DFT results

monoclinic Bi₂BrCd₂IS₄ (Cm, monoclinic); DFT (r2SCAN); hole effective mass (harmonic mean over directions) 1.379 m_e
Cd2TeSe (Cm), +3% uniaxial strain along [010]; DFT (PBE); calculated VBM–CBM gap 0.4 eV
LuMn4Al8 (I4/mmm), +1.2% shear strain between [110] and [001]; DFT (PBEsol); density of states N(E) averaged over approximately E_F ± 0.4 eV 0.666 states/eV per atom; strain energy per atom 0.540 meV per atom; τ 1.023 GPa
trigonal Ga₂In₂SSe₃ (P3m1, trigonal); PBE+D3(BJ) (remark: without LO-TO splitting); maximum zone-center phonon frequency (no LO-TO splitting) 287 cm⁻¹
open-framework elemental silicon (Si24), biaxial ε_∥ = +1.5%, (100) plane; DFT (PBEsol); hole effective mass (harmonic mean over directions) 0.295 m_e; strain energy per atom 5.727 meV per atom; mean in-plane stress σ_∥ (positive = tensile) 2.785 GPa; vs expt.: unstrained Si (phase not stated): hole mass 0.16 m_e (lowest hole mass)
trigonal BiBrCd₂ (P3m1, trigonal); SevenNet-0 (machine-learned potential); formation energy per atom -0.3 eV per atom
monoclinic Ge₃Ni₃PdSi (Pm, monoclinic); DFT (r2SCAN); average distance from the Pd site to its 10 nearest neighbors 2.625 Å
orthorhombic Ru₃W (Pmmm, orthorhombic); DFT (LDA); bulk modulus B 362 GPa
trigonal ordered WS₁.₅Se₀.₅ (P3̄m1, trigonal), biaxial ε_∥ = -1.2%, (0001) plane; PBE+D3(BJ) (remark: without LO-TO splitting); maximum zone-center phonon frequency (no LO-TO splitting) 438 cm⁻¹
monoclinic Nb₂O₈TiW (Pm, monoclinic), +1.6% equibiaxial strain in (001), other strain components zero; DFT (LDA); density of states N(E) averaged over approximately E_F ± 0.4 eV 0.494 states/eV per atom
orthorhombic Ge₂WZr (Pmmn, orthorhombic); WC; density of states N(E) averaged over approximately E_F ± 0.4 eV 0.519 states/eV per atom
monoclinic CdSnO₃ (cadmium metastannate) (C2/m, monoclinic); SevenNet-l3i5 (machine-learned potential); G_VRH 24.93 GPa; Young's modulus E in the Hill approximation 68.92 GPa; ν (Hill average) 0.382; longitudinal sound speed in the polycrystalline material 4.529 km s⁻¹; isotropic aggregate V_S 1.977 km s⁻¹; Θ_D (elastic) 272.4 K; vs expt.: CdSnO3 (perovskite structure, Pnma): longitudinal speed of sound 6.33 km/s (polycrystal), transverse speed of sound 3.38 km/s (polycrystal)
monoclinic ordered NbAs₀.₂₅P₀.₇₅ (C2, monoclinic), biaxial ε_∥ = +0.75%, (010) plane; DFT (PBEsol); V/N 16 Å^3/atom
monoclinic Ag₃In₃PbSb (Pm, monoclinic); revPBE (remark: doubtful: it includes the strain energy of another functional's geometry); formation energy per atom 0.0 eV per atom
ScTaB2 (Pmn21), +1.5% biaxial strain in the (010) plane; DFT (PBEsol); density of states N(E) averaged over approximately E_F ± 0.2 eV 0.526 states/eV per atom; strain energy per atom 7.509 meV per atom; mean in-plane stress σ_∥ (positive = tensile) 6.705 GPa
trigonal ordered GaTe₀.₅Se₀.₅ (P3m1, trigonal), pressure: 2 GPa; PBE+D3(BJ); hole effective mass (harmonic mean over directions) 0.103 m_e